Simulation summary

ZrMo2Se8 in C2/m was studied in HSE06+D3(BJ), where its mean density of states in a window of roughly ±0.4 eV centred on EF equals 0.354 states/eV per atom.

Within r2SCAN, CaNi3Al2 in P6/mmm is found to have a mean density of states in a window of roughly ±0.4 eV centred on EF of 0.431 states/eV per atom.

Within HLE17, Sc2TiNbO7 in Cm (remark: doubtful: a missing or small moment may come from starting with too little spin, or none) is found to have a mean density of states in a window of roughly ±0.4 eV centred on EF of 0.346 states/eV per atom.

Ta5NbN6 in P-6 was studied in PBEsol (remark: doubtful), where its mean density of states in a window of roughly ±0.4 eV centred on EF equals 0.109 states/eV per atom.